Calculated properties

Crystal  Space group  Method  Volume per atom [Å³/atom]
Ba2HgS2Br2  C2/m  PBEsol  36.3